amorphous indium-zinc oxide (1:5 In:Zn), Zn atom (bonded to 4 O; 3.67 Å from the defect) at an O vacancy holding one H (charge +1; as H on metal; the missing O was bonded to 1 In and 3 Zn; nearest metals In at 2.0 Å, Zn at 2.1 Å, Zn at 2.3 Å, Zn at 3.1 Å and Zn at 3.2 Å) / r2SCAN (remark: not checked against measurements; a learned potential made the glass; without the cell's charged background, about 0.2 eV higher per unit of positive charge; with the core hole its sign may differ) / initial-state Zn 1s core-level shift (CLS) from the mean Zn binding energy in the defect-free film -0.16 eV / initial-state ΔBE(Zn 1s) vs. the same atom without the defect 0.02 eV